Computed values

According to PBE, the (110) face of NbMoCr₂N₂ [P4mm] (d_slab = 8.5 Å) (remark: doubtful) has a work function φ of 3.95 eV.
At the PBEsol level, the (101̄1) face of LiAg₃ [P6₃/mmc] (d_slab = 10.1 Å) shows a ⟨d_NN⟩ of 2.729 Å, a distance between the top and bottom atomic planes of the slab of 9.492 Å and a separation of the closest pair of atoms of 2.569 Å.
At the PBE level, the (0001) surface of Sr3CrN3 [P63/m] (10.5 Å film) (remark: doubtful) shows an E_vac − E_CBM of 2.28 eV.
At the revPBE level, CdInAlO₄ [R3m] shows a calculated max. energy gap near E_F of 1.154 eV and a calculated HOMO-LUMO energy gap ΔE_HL of 1.154 eV.
At the PET-OMat-S (machine-learned potential) level, TaAsP [C2/m] shows a V/N of 17.4 A^3/atom.
According to r2SCAN, a sheet of PtPdSe2Te2 has a length of lattice vector a of 5.871 Å, a unit-cell edge length b of 6.120 Å, a ⟨d_NN⟩ of 2.500 Å, a distance between the outermost atomic planes of 1.617 Å and an average bond length from Te to its 3 closest atoms of 2.584 Å.
At the r2SCAN level, Hf substituting for Zr (Hf_Zr) (site 1 of 3) in Zr₅TiN₆ [Pmmm] (sublattice concentration 1/10) shows a DOS within ~0.4 eV of E_F of 0.346 states/eV per atom.
At the PBE level, the (100) face of GaAl₂As₃ [I4̄m2] (d_slab = 10.1 Å) (remark: doubtful: it includes the strain energy of another functional's geometry) shows an E_surf of 0.67 J m-2.